First-principles data

HSE06 on r2SCAN geometries predicts that an O atom (bonded to 3 Ga; 2.94 Å from the defect) at an O vacancy holding one H (charge -1; as H on metal; the missing O was bonded to 3 Ga; nearest metals Ga at 1.4 Å, Zn at 2.0 Å, Ga at 2.3 Å, Zn at 3.0 Å and Ga at 3.2 Å) in a-InGaZnO (In:Ga:Zn = 1:2:1) (remark: such values missed their lab check; a learned potential made the glass; metals trap two of the electrons, and in HSE06 such forms are almost never as stable as charge +1) has a ¹⁷O quadrupolar coupling constant C_Q of 5.70 MHz.